crystal & symmetry & system & functional & result \\
\hline
Ca-Au-Al compound CaAu$_{2}$Al & R-3m & (11-20) facet, 8.9 Å film & PBEsol+D3(BJ) & E$_{vac}$ − E$_{F}$ 4.04 eV \\
indium gallium aluminum antimonide (InGaAlSb$_{3}$) & P2 & Tl-for-In substitution, 1 in 4 & PET-OMat-S (machine-learned potential) & substitution energy E$_{sub}$ 0.53 eV \\